[r2SCAN] Y2Zr5O13 (No. 146): ΔHf = -3.78 eV/atom
[r2SCAN] V4Mn5Co (No. 10): ΔHf = -0.03 eV/atom